Simulation summary

Ir1 Ni3 Pt4 Si4 in Pm, #6 by SevenNet-0 (machine-learned potential) → formation energy -0.64 eV/atom
Al1 Au2 Sn1 Y1 in P4/nmm, #129 by DFT (PBEsol) → formation energy -0.64 eV/atom
Ca2Al2S2Se3 in P-3m1 by r²SCAN+D3(BJ) → formation energy -1.67 eV/atom
ordered YSc0.5Ga0.5N2 in Pmm2, #25 by PET-OMat-S (machine-learned potential) → formation energy -1.30 eV/atom
Ge1 Pd4 in P4/nbm, #125 by HSE06 hybrid DFT → formation energy -0.46 eV/atom
Mo1 Ta3 W2 in Cmmm, #65 by r2SCAN meta-GGA (remark: doubtful: it includes the strain energy of another functional's geometry) → formation energy -0.12 eV/atom
Bi2 Sn1 Ti6 in P-62m, #189 by r2SCAN meta-GGA → formation energy -0.21 eV/atom
Ag3 O1 P1 Se3 in Cm, #8 by r2SCAN meta-GGA → formation energy -0.42 eV/atom